compound, space group, functional, enthalpy of formation [eV atom⁻¹]
YBi2O4I, P4/mmm, r2SCAN meta-GGA, -2.09
PaH2, Fm-3m, DFT (PBEsol), -0.23